Compound	Case	Method	Remark	Most stable charge state over the full E_F range of the a-In3GaZn2O8 bandgap [e]
substitutional Ti on an In site with added H near the amorphous Al2O3/amorphous In3GaZn2O8 interface	2.3 Å deep in a-In3GaZn2O8, measured from interface 1	r2SCAN meta-GGA	one site in one model; shallow levels aren't counted	2